Computed values

α-cristobalite SiO2(101) slab with single (Q3) silanols at a coverage of 4.9 nm⁻², O atom (in C6H18HfN3OZn; bonded to Hf and Zn; accepting an H bond from O) of the adsorbed product of the step Zn-O-H* + Hf(NMe2)4 → Zn-O-Hf(NMe2)3* + HNMe2 (earlier: ZnMe2 binds at O-H and loses Me as CH4, then H2O replaces the grafted group's Me with OH, releasing CH4), adsorbed at a surface density of 0.61 × 10¹⁴ per cm²
functional: r2SCAN on r2SCAN+rVV10 geometries
remark: the product may have lower forms
Bader effective charge of oxygen in the ground state: -1.22 e
O Bader charge (core-hole state, incl. hole charge): -0.74 e
screening electrons gained by the adsorbate with the core hole (Bader count, which overstates charge transfer): 0.13

amorphous Si3N4 with surface densities of 4.3 NH2 and 4.3 NH per nm², reaction N-H* + Mo(MeCp)(CO)2(NO) → N-Mo(CO)2(NO)* + MeCpH (Mo(MeCp)(CO)2(NO) = dicarbonyl(methylcyclopentadienyl)(nitrosyl)molybdenum) at a full inhibitor layer of acetylacetone (enol) (bound by Hacac + NH2* → C5H7O2* + NH3; 3.4 per nm²), less one molecule per cell,, 1.16 nm² supercell, gas pressure 10 Pa
functional: transition-state theory on ωB97M-V//r2SCAN+rVV10
remark: not checked against measurements; an unconfirmed saddle; its edge-sharing tetrahedra may be unusually reactive; one patch of a glass that a learned potential made; the separated products may be too high; the slab has a lower form; with estimated vibrations
log10 of the net rate per site in s⁻¹ at 150 °C, ignoring competing reactions: -24.7
log10 of the net rate per site in s⁻¹ at 250 °C, ignoring competing reactions: -20.4
log10 of the net rate per site in s⁻¹ at 350 °C, ignoring competing reactions: -17.5

amorphous InGaZnO4 (cooled at 270 K/ps), In atom (bonded to 6 O at 2.12 to 2.22 Å), defect-free, quenched sample 6
functional: LAK on r2SCAN geometries
remark: such values missed their lab check, which had only other elements; a learned potential made the glass
¹¹⁵In quadrupole coupling C_Q (eQV_zz/h): -104 MHz

a free-standing (-101) film of 5 cation layers cut from monoclinic (P21/c) HfO2, bare
functional: HSE06 on r2SCAN+rVV10 geometries
remark: not checked against measurements; the k-mesh can miss a band edge
χ (bulk CBM, two-surface average): 2.18 eV

clean (111) surface of iridium, F atom (bonded to Ti, and to Ir of the surface; one of 2 alike) of intact adsorbed TiF4, adsorbed at a surface density of 0.98 × 10¹⁴ per cm²
functional: RPBE ΔSCF on r2SCAN+rVV10 geometries
remark: its lab check passed, but had no case like this
binding energy of the F 1s photoemission line (zero at the Fermi level, calibrated using one measured line): 683.37 eV

gas-phase reaction MoCl5 + cyclo[NHSiH2NHSiH2] → Mo(NHSiH2NHSiH2Cl)Cl4, second reactant: a molecular model of a silazane ring of two Si; surface modeled: silicon nitride
functional: ωB97X-D3(BJ)
Hirshfeld charge on Mo in the product: 0.70 e
Si Hirshfeld charge (reaction site, product): 0.39 e

interstitial O at the asymmetric 40.5° grain boundary (5 -14 3)/(-5 -13 6) (Σ23) in bcc Mo, site ranked 17 of 86 from the most stable by a learned potential, 0.66 solute atoms per nm²
functional: LAK + Landauer transport
remark: the same calculation in r2SCAN missed its lab check on pure metals' clean boundaries
ΔRA relative to the clean boundary: 0.048 fΩ m²
specific resistance: 1.02 fΩ m²
mean electron reflectivity seen from the (5 -14 3) grain: 54.9 %
mean electron reflectivity seen from the (-5 -13 6) grain: 54.2 %
Landauer G/A: 0.5330 ×10¹⁵ S/m²

gaseous Nb(OMe)2, name: dimethoxoniobium
functional: ωB97M-V without VV10//ωB97X-D3(BJ)
remark: not checked against measurements
average static electronic dipole polarizability: 14.4 Å^3

zinc blende SiC, Co_Si
functional: r2SCAN with HSE06 band edges
remark: this method missed its lab check
maximum stable charge state: 1 e
lowest stable charge state q: -1 e

pristine RuAl (110) facet, surface Al atom (bonded to 6 Ru and 3 Al, and to C and Ru of the adsorbate; level with the adsorbate-free surface's top heavy atom) beside intact adsorbed tricarbonyl(2,3-dimethylbutadiene)ruthenium, adsorbed at a surface density of 1.00 × 10¹⁴ per cm²
functional: PBEsol ΔSCF on r2SCAN+rVV10 geometries
remark: its lab check passed, but had no case like this; at best metastable, as a reacted form is lower
Al 2p3/2 BE shift from the substrate signal: 0.45 eV

near-interface V_O at the 4H-SiC(11-20)/SiO2 interface, 2-coordinated site (all Si) in amorphous SiO2, 2.0 Å away from interface 1
functional: HSE06
remark: one site in one model; the carrier is trapped on other atoms nearby; this method missed its lab check
defect effective U parameter centered on charge state 0: 3.36 eV

isolated system of two neutral lanthanum atoms, lowest-energy state found, zero impact parameter, as a function of c.m. collision energy
functional: scalar-relativistic MP2
remark: not checked against measurements
apsis of the collision at 1 eV: 2.153 angstrom
apsis of the collision at 3 eV: 2.073 angstrom
apsis of the collision at 10 eV: 1.896 angstrom
apsis of the collision at 30 eV: 1.655 angstrom
apsis of the collision at 300 eV: 1.030 angstrom